LDA predicts that SnGeF8 in C2/m (+2% uniaxial strain along [010], other dimensions held) has an energy relative to the unstrained cell of 4.115 meV/atom and a uniaxial stress, positive in tension of 5.578 GPa.
PBEsol0 gives InAlN2 in P4/mmm a calculated band gap of 3.12 eV. In the lab, Al0.5In0.5N (alloy, wurtzite, P63mc) shows an optical gap of 2.56 eV (film, sputtered on sapphire, degenerate n-type 10^20-10^21 cm-3, Burstein-Moss shifted).
HSE06 gives Mg2ZrTiO6 in Fm-3m a calculated band gap of 2.50 eV.
r²SCAN predicts that GeSi3 in C2/m, no. 12 (at 4 GPa) has a calculated smallest direct gap of 1.031 eV.
PBE+D3(BJ) predicts that InBPSb in R3m, no. 160 has a calculated band gap of 0.46 eV.
PBE predicts that Pb2NbSnO6 in I4mm, no. 107 has a density of states within about 0.2 eV of the Fermi level of 0.474 states/eV per atom.
MACE-MPA-0 (machine-learned potential) gives Hf3ZrO8 in I-42m, no. 121 a volume of 11.4 Å³ per atom.
r²SCAN predicts that SrC2N2S2 in C2/c (-1% biaxial strain in the (001) plane) has an energy relative to the unstrained cell of 0.885 meV/atom and a mean in-plane stress, positive in tension of -0.570 GPa.